According to DFT-r2SCAN, palladium gold telluride (Pd7AuTe2) [I4/mmm] has an Au-site Vzz of 1.57 ×10²¹ V/m², a (Vxx − Vyy)/Vzz at the Au site of 0.00, an Au quadrupolar coupling magnitude of 20.8 MHz and a maximum gold nuclear quadrupole resonance (NQR) frequency of 10.4 MHz.
According to DFT-r2SCAN, Hf4AuC2N [R-3m] has an Au-site Vzz of -45.6 ×10²¹ V/m², a (Vxx − Vyy)/Vzz at the Au site of 0.00, an Au quadrupolar coupling magnitude of 603 MHz and a maximum gold nuclear quadrupole resonance (NQR) frequency of 302 MHz.
At the r²SCAN with HSE06 band edges level, tungsten incorporated on the tantalum sublattice (W_Ta) in trirutile ZnTa2O6 (in the growth environment that most promotes this defect) shows an E_form (EF at midgap) of -0.52 eV.
At the r²SCAN + SOC level, intermetallic V3Al [P21/m] shows a magnetocrystalline anisotropy energy per unit volume of 0.017 MJ/m³ and a MAE of 0.0030 meV per magnetic atom.
At the r²SCAN+rVV10 level, a-Sb7Se72Te21 shows a CN_avg of 2.135 and an energy of formation of 0.044 eV/atom.
According to DFT-r2SCAN, Cr5B2P [I4/mcm] has a Re(ε) at 633 nm of 1.6.
At the r²SCAN with HSE06 band edges level, a germanium antisite on the hafnium site (Ge_Hf) in scheelite HfGeO4 (in the growth environment that most promotes this defect) (remark: further charges may be stable) shows an E_form (EF at midgap) of 2.52 eV.
At the DFT-HSE06 level, MnOF2 [P-1] shows a highest Mn on-site moment magnitude within atom-centered spheres of 4.28 Bohr magnetons and a highest O on-site moment magnitude within atom-centered spheres of 0.56 Bohr magnetons.
At the HSE06 + SOC level, p-type carriers in magnesium gold aluminum selenide (Mg2AuAlSe4) [I-42m] shows a highest power factor normalised by the relaxation time at room temperature of 24 ×10¹⁰ W/(m K² s), a highest power factor normalised by the relaxation time at 600 K of 31 ×10¹⁰ W/(m K² s) and a highest power factor normalised by the relaxation time at 900 K of 37 ×10¹⁰ W/(m K² s).
At the r²SCAN with HSE06 band edges level, vanadium incorporated on the tungsten sublattice in barium calcium tungsten oxide (Ba2CaWO6) [I4/m] (in the growth environment that most promotes this defect) (remark: further charges may be stable) shows an E_form (EF at midgap) of 0.98 eV.
At the r²SCAN+rVV10 level, LaY2Sb [Cmcm] shows a Sb-site Vzz of -6.41 ×10²¹ V/m², a (Vxx − Vyy)/Vzz at the Sb site of 0.21, a Sb quadrupolar coupling magnitude of 84.1 MHz and a maximum antimony nuclear quadrupole resonance (NQR) frequency of 25.0 MHz.
At the r²SCAN+rVV10 level, potassium barium oxide (KBa2O) [Cmme] shows a bare plasma frequency ωpl of 1.91 eV, a Fermi velocity vF (rms) of 3.78 ×10⁵ m/s, a product of resistivity and mean free path of 54.2 ×10⁻¹⁶ Ω m², a lowest plasma frequency ωp of 1.08 eV, a max. plasma freq. of 2.34 eV and a ρλ along the most favorable axis of 35.0 ×10⁻¹⁶ Ω m².
According to DFT-r2SCAN, sodium calcium iridium hydride (NaCaIrH6) [F-43m] (at T = 300 K) has a Γ_4ph as a percentage of Γ_total for heat-carrying phonons of 15.
At the r²SCAN with HSE06 band edges level, V on Mg's site in Ca3MgO4 [Cmmm] (remark: Its formation energy is below zero at every Fermi level, so either the crystal takes up this defect in bulk, or a competing phase that would limit it isn't listed) shows a (3+/2+) charge transition level above the VBM of 1.43 eV, a (3+/2+) charge transition level below the CBM of 4.18 eV, a (2+/+) charge transition level above the VBM of 2.28 eV, a (2+/+) charge transition level below the CBM of 3.33 eV, a (+/0) charge transition level above the VBM of 3.20 eV and a (+/0) charge transition level below the CBM of 2.41 eV.
At the r²SCAN+rVV10 with HSE06 band edges level, Cr on V's site in V2O5 [Pnma] (site 4c at 0.37 0.25 0.02, in equilibrium with the phases into which the crystal would decompose) (remark: further charges may be stable) shows a formation energy E_f of the defect with charge +1 for a Fermi level at the top of the valence band of -0.76 eV and a formation energy E_f of the defect with charge 0 for a Fermi level at the top of the valence band of 0.87 eV.
According to DD-RSH-CAM, carbon incorporated on the phosphorus sublattice (C_P) in Sr2ZnSbP [P21/m] has a (0/-) charge transition level above the VBM of 0.47 eV and a (0/-) charge transition level below the CBM of 0.66 eV.